Simulation summary

[r2SCAN] hexagonal AlScY (P6̄2m): PDOS(EF) of yttrium 4d orbitals per eV per atom of Y = 0.81, PDOS(EF) of scandium 3d orbitals per eV per atom of Sc = 0.97, PDOS(EF) of aluminum 3p orbitals per eV per atom of Al = 0.31
[r2SCAN] RhPt2Au (P4/mmm): PDOS(EF) of rhodium 4d orbitals per eV per atom of Rh = 1.25, PDOS(EF) of platinum 5d orbitals per eV per atom of Pt = 0.68, PDOS(EF) of gold 5d orbitals per eV per atom of Au = 0.17
[r2SCAN] orthorhombic ZnPd₂Y₆ (Immm): PDOS(EF) of yttrium 4d orbitals per eV per atom of Y = 1.09, PDOS(EF) of palladium 4d orbitals per eV per atom of Pd = 0.12, PDOS(EF) of zinc 3d orbitals per eV per atom of Zn = 0.014
[r2SCAN] orthorhombic AuPt₂Sr₃ (Cmmm): PDOS(EF) of strontium 4d orbitals per eV per atom of Sr = 0.41, PDOS(EF) of platinum 5d orbitals per eV per atom of Pt = 0.077, PDOS(EF) of gold 5d orbitals per eV per atom of Au = 0.027
[r2SCAN] antiperovskite PtFe₃N: PDOS(EF) of iron 3d orbitals per eV per atom of Fe = 0.90, PDOS(EF) of platinum 5d orbitals per eV per atom of Pt = 0.28, PDOS(EF) of nitrogen 2p orbitals per eV per atom of N = 0.11
[r2SCAN] orthorhombic Au₆AgPd (Amm2): PDOS(EF) of palladium 4d orbitals per eV per atom of Pd = 0.32, PDOS(EF) of silver 4d orbitals per eV per atom of Ag = 0.033, PDOS(EF) of gold 5d orbitals per eV per atom of Au = 0.10
[r2SCAN] tetragonal Ga₃Hf₂ (P4/m): PDOS(EF) of hafnium 5d orbitals per eV per atom of Hf = 0.74, PDOS(EF) of gallium 4s orbitals per eV per atom of Ga = 0.039, PDOS(EF) of gallium 4p orbitals per eV per atom of Ga = 0.19
[r²SCAN+rVV10] rhombohedral AmCsTe₂ (R3̄m): PDOS(EF) of americium 6d orbitals per eV per atom of Am = 0.10, PDOS(EF) of americium 5f orbitals per eV per atom of Am = 1.94, PDOS(EF) of tellurium 5s orbitals per eV per atom of Te = 0.004, PDOS(EF) of tellurium 5p orbitals per eV per atom of Te = 0.46